With r²SCAN-D4//ωB97X-D3(BJ), we obtain for Pt(C₂H₄)(CO)₃(g) dissociating to Pt(C₂H₄)(CO)₂(g) and CO(g) (remark: not checked against measurements) a bond cleavage energy at 0 K of 0.40 eV.
With ωB97X-D3(BJ), we obtain for gaseous C2F4⁺ (doublet, cation of: tetrafluoroethylene) a zero-point energy E_ZP of 0.624 eV, a minimum harmonic frequency ω_min of 147 cm^-1 and a max. harmonic vib. freq. of 1759 cm^-1.